r2SCAN+rVV10 gives RbPu2Br5 (No. 140) an absolute local spin moment on Pu including SOC of 5.31 μB and a total spin magnetization with SOC of 11.73 μB per formula unit.
r2SCAN+rVV10 gives Sr4BiAsN (No. 63) an absolute local spin moment on N including SOC of 0.26 μB and a total spin magnetization with SOC of 0.25 μB per formula unit.
r²SCAN predicts that Pa2U2Se7 (No. 44) has an absolute local spin moment on U including SOC of 2.36 μB and a total spin magnetization with SOC of 1.83 μB per formula unit.
r²SCAN gives Mg3MnTa3N8 (R-3m) an absolute local spin moment on Mn including SOC of 2.57 μB.
r2SCAN+U+rVV10 gives NaMnPuBr6 (P-31c) an absolute local spin moment on Mn including SOC of 4.55 μB and an absolute local spin moment on Pu including SOC of 4.63 μB.
r²SCAN predicts that V2WMn (No. 123) has an absolute local spin moment on V including SOC of 1.27 μB and an absolute local spin moment on Mn including SOC of 2.84 μB.
r2SCAN+U predicts that CaBiCoO5 (No. 14) has an absolute local spin moment on Co including SOC of 2.85 μB.
r²SCAN predicts that ScTiCu4Sn2 (No. 123) has an absolute local spin moment on Ti including SOC of 0.64 μB.